DFT results

[DFT-r2SCAN] cesium thallium telluride (CsTlTe) [P3m1]: harmonic average of the effective mass of holes over crystal directions = 1.198 mₑ